Calculated properties

HSE06 gives selenium atom replacing indium in a free-standing InSe monolayer (remark: the defect holds the carrier little better than the perfect sheet does; such values missed their lab check) a (+2/+1) level relative to the valence band maximum of -0.41 eV, a (+2/+1) level's depth below the conduction band minimum of 2.68 eV and a vacuum-referenced (+2/+1) charge transition level of -6.85 eV.
HSE06 ΔSCF on r2SCAN+rVV10 geometries predicts that a Si atom (in C3H9Si; bonded to 3 C, and to Si of the surface) of the adsorbed product of the step Si-H* + SiMe3(NMe2) → Si-SiMe3* + HNMe2 on Si0.5Ge0.5(100)-(2×1), with one H on each dimer atom (coverage 0.82 per nm²) (remark: not checked against measurements; one random arrangement of the alloy; the product may have lower forms) has a ΔBE(Si 2p3/2) vs. Si bonded to N and 3 C in Me3SiNMe2(g) of -1.39 eV.